Simulation summary

Task: estimate the PBEsol ΔSCF on r2SCAN+rVV10 geometries result for a B atom (in B2H6; bonded to 4 H) of reacted B2H6 (rearranged) on a-Al2O3 (7.2 OH/nm²) (θ = 0.90 nm⁻²) (remark: its lab check passed, but had no case like this; one small patch, and a learned potential made the glass; the surface is metastable, as it has a lower form; other products may be lower).
Answer: binding energy Eb of the boron 1s level with respect to the vacuum level of the surface without adsorbates (calibrated to one measured line) 193.79 eV

Q: What does PBEsol ΔSCF on r2SCAN+rVV10 geometries give for a B atom (in C6H19BHfN3O2; bonded to 2 O, and to O of the surface) of the adsorbed product of the step B-O-H* + Hf(NMe2)4 → B-O-Hf(NMe2)3* + HNMe2 (earlier: BCl3 binds at O-H and loses Cl as HCl, then H2O replaces the grafted group's Cl with OH, releasing HCl (twice)) on (101) face of alpha-cristobalite SiO2 carrying 4.9 hydroxyls per square nanometre as single silanols (θ = 0.61 nm⁻²) (remark: its lab check passed, but had no case like this; the product may have lower forms; less sure, as electrons probably drifted into a level that the hole pulls down)?
A: The binding energy Eb of the boron 1s level with respect to the vacuum level of the surface without adsorbates (calibrated to one measured line) is 198.22 eV.

Task: estimate the HSE06 ΔSCF on r2SCAN+rVV10 geometries result for a B atom (in BCl2; bonded to 2 Cl, and to O of the surface) of reacted BCl3 (split into BCl2HO (with OH from the slab, with no bond to the surface) and Cl (on Si)) on (2×1)-reconstructed Si(100) surface with one Si–OH and one Si–H per dimer, all Si–OH on the same side of the row (θ = 0.85 nm⁻²) (remark: its lab check passed, but had no case like this; other products may be lower).
Answer: binding energy Eb of the boron 1s level with respect to the vacuum level of the surface without adsorbates (calibrated to one measured line) 197.47 eV

Task: estimate the RPBE ΔSCF on r2SCAN+rVV10 geometries result for a B atom (in BCl2; bonded to 2 Cl, and to 3 Mo of the surface) of the adsorbed product of the step BCl3 → BCl2* + Cl* on adsorbate-free Mo (110) facet (θ = 0.89 nm⁻²) (remark: its lab check passed, but had no case like this; the product may have lower forms).
Answer: EB(B 1s) (EF = 0, calibrated to one experimental line) 190.04 eV

Task: estimate the HSE06 ΔSCF on r2SCAN+rVV10 geometries result for a B atom (in B2H5; bonded to 3 H and B, and to N of the surface; one of 2 alike) of the adsorbed product of the step N-H* + B2H6 → N-B2H5* + H2 on NH2/NH-terminated β-Si3N4(0001) with 6.0 NH2 nm⁻² and 6.0 NH nm⁻² (θ = 0.67 nm⁻²) (remark: its lab check passed, but had no case like this; the product may have lower forms).
Answer: binding energy Eb of the boron 1s level with respect to the vacuum level of the surface without adsorbates (calibrated to one measured line) 193.50 eV